DFT results

ordered Cd0.75Mg0.25O in Pmmm, no. 47
functional: GGA-PBEsol
density of states within about 0.2 eV of the Fermi level: 0.083 states/eV per atom

Fe2Ga2S5 in P-3m1, +1.2% uniaxial strain along [11-20]
functional: LDA
remark: not the ground state
density of states within about 0.2 eV of the Fermi level: 0.926 states/eV per atom
spin polarisation near the Fermi level: -65.91 %
largest spin moment on one atom: 3.094 μB

Ta2SiC in R-3m, no. 166, keeping the Ta2GaC lattice
functional: LDA
density of states within about 0.2 eV of the Fermi level: 0.639 states/eV per atom
mean Fermi velocity: 5.173 10⁵ m/s

Mo8W in I4/mmm, no. 139
functional: GGA-PBEsol
density of states within about 0.2 eV of the Fermi level: 0.607 states/eV per atom
shear modulus (Hill average): 130.9 GPa
Young's modulus (Hill average): 340.7 GPa
elastic constant C11: 504.9 GPa
elastic constant C12: 172.1 GPa
elastic constant C13: 178.0 GPa

famatinite Cu3SbS4 in I-42m
functional: TM
density of states within about 0.2 eV of the Fermi level: 0.168 states/eV per atom

L12 Ru3Nb in Pm-3m, no. 221, uniaxial ε_[001] = +2%, ε⊥ = 0
functional: HSE
density of states within about 0.2 eV of the Fermi level: 0.911 states/eV per atom
mean Fermi velocity: 5.867 10⁵ m/s
energy relative to the unstrained cell: 7.440 meV/atom
uniaxial stress, positive in tension: 8.159 GPa

AgCs3Te in P63/m, no. 176, -1% uniaxial strain parallel to [0001]
functional: GGA-PBEsol
remark: doubtful
density of states within about 0.2 eV of the Fermi level: 0.362 states/eV per atom

InZnCuBa in R3m, no. 160
functional: r²SCAN+SOC
density of states within about 0.2 eV of the Fermi level: 0.568 states/eV per atom
mean Fermi velocity: 4.622 10⁵ m/s

PtIr in R-3m, no. 166, keeping the IrRh lattice
functional: HSE
density of states within about 0.2 eV of the Fermi level: 0.935 states/eV per atom
mean Fermi velocity: 6.403 10⁵ m/s

NbAl4 in R-3m
functional: GGA-PBEsol
density of states within about 0.2 eV of the Fermi level: 0.550 states/eV per atom
Drude plasma energy (mean over directions): 6.809 eV
Drude plasma energy (in the basal plane): 7.353 eV
Drude plasma energy (along c): 5.563 eV
resistivity times mean free path, ρλ (mean over directions): 7.898 10⁻¹⁶ Ω m²
resistivity times mean free path, ρλ (in the basal plane): 7.148 10⁻¹⁶ Ω m²

AlNiWTi in F-43m, no. 216
functional: LDA
density of states within about 0.2 eV of the Fermi level: 1.247 states/eV per atom
mean Fermi velocity: 2.213 10⁵ m/s

Hf2V3Cu in R-3m, on the lattice of Hf2V3Pt
functional: MS0
density of states within about 0.2 eV of the Fermi level: 1.103 states/eV per atom

Ag8Pd in I4/mmm, no. 139
functional: GGA-PBEsol
density of states within about 0.2 eV of the Fermi level: 0.261 states/eV per atom

W3VC2N2 in R-3m
functional: HSE
density of states within about 0.2 eV of the Fermi level: 0.483 states/eV per atom

TaHfN2 in P63/mmc, no. 194
functional: HSE
remark: doubtful
density of states within about 0.2 eV of the Fermi level: 0.379 states/eV per atom

SnIrTe4 in C2/m, no. 12, uniaxial ε_[001] = +4.5%, ε⊥ = 0
functional: r²SCAN
density of states within about 0.2 eV of the Fermi level: 0.462 states/eV per atom
energy relative to the unstrained cell: 19.84 meV/atom
uniaxial stress, positive in tension: 4.713 GPa

RuNbK2O6 in P4/mmm, no. 123
functional: revTPSS
density of states within about 0.2 eV of the Fermi level: 0.381 states/eV per atom
spin polarisation near the Fermi level: 12.05 %
largest spin moment on one atom: 0.653 μB

PtAgCu3 in R3m, on the lattice of NiAgCu3
functional: TASK
density of states within about 0.2 eV of the Fermi level: 0.278 states/eV per atom

D022 VNi3 in I4/mmm
functional: LDA
density of states within about 0.2 eV of the Fermi level: 0.673 states/eV per atom
mean Fermi velocity: 2.713 10⁵ m/s

Nb2ZnC in P63/mmc, +2% biaxial strain in the (10-10) plane, other dimensions held
functional: HSE
density of states within about 0.2 eV of the Fermi level: 0.249 states/eV per atom
energy relative to the unstrained cell: 12.39 meV/atom
mean in-plane stress, positive in tension: 6.863 GPa

L12 CrPd3 in Pm-3m, +2.25% shear strain between [110] and [001]
functional: r²SCAN+rVV10
remark: not the ground state
density of states within about 0.2 eV of the Fermi level: 1.336 states/eV per atom
mean Fermi velocity: 2.757 10⁵ m/s
spin polarisation near the Fermi level: 50.22 %
largest spin moment on one atom: 3.394 μB
energy relative to the unstrained cell: 2.068 meV/atom
shear stress: 2.058 GPa

A15 IrMo3
functional: r²SCAN
density of states within about 0.2 eV of the Fermi level: 1.038 states/eV per atom

BiTe3 in P4/mmm, no. 123
functional: LDA
remark: doubtful
density of states within about 0.2 eV of the Fermi level: 0.536 states/eV per atom

CaCu2Au3 in P6/mmm
functional: r²SCAN
density of states within about 0.2 eV of the Fermi level: 0.385 states/eV per atom
Drude plasma energy (mean over directions): 6.112 eV
Drude plasma energy (in the basal plane): 5.471 eV
Drude plasma energy (along c): 7.224 eV
resistivity times mean free path, ρλ (mean over directions): 11.39 10⁻¹⁶ Ω m²
resistivity times mean free path, ρλ (in the basal plane): 13.17 10⁻¹⁶ Ω m²

Sc2ZnC in P63/mmc
functional: WC
density of states within about 0.2 eV of the Fermi level: 0.950 states/eV per atom

Ru2AlNi in Pmm2
functional: rSCAN
density of states within about 0.2 eV of the Fermi level: 0.616 states/eV per atom
mean Fermi velocity: 3.459 10⁵ m/s

Y2LaNC2 in P-3m1, no. 164, biaxially strained by +1% in the (0001) plane
functional: GGA-PBEsol
density of states within about 0.2 eV of the Fermi level: 1.108 states/eV per atom
energy relative to the unstrained cell: 2.451 meV/atom
mean in-plane stress, positive in tension: 2.275 GPa

PtPd3 in I4/mmm, no. 139
functional: GGA-PBEsol
density of states within about 0.2 eV of the Fermi level: 2.027 states/eV per atom
mean Fermi velocity: 2.698 10⁵ m/s
Drude plasma energy (mean over directions): 6.729 eV
Drude plasma energy (in the basal plane): 6.931 eV
Drude plasma energy (along c): 6.307 eV
resistivity times mean free path, ρλ (mean over directions): 4.352 10⁻¹⁶ Ω m²

CrIrSe in Cmcm
functional: r²SCAN+rVV10
density of states within about 0.2 eV of the Fermi level: 0.403 states/eV per atom

LiO8 in C2, no. 5
functional: r²SCAN
density of states within about 0.2 eV of the Fermi level: 0.289 states/eV per atom

MnCoZn4 in P4/mmm, -1% uniaxial strain along [100]
functional: r²SCAN
density of states within about 0.2 eV of the Fermi level: 0.498 states/eV per atom
spin polarisation near the Fermi level: -44.29 %
largest spin moment on one atom: 3.949 μB

Bi2TaHf3P2 in P3m1, no. 156
functional: HSE
density of states within about 0.2 eV of the Fermi level: 0.265 states/eV per atom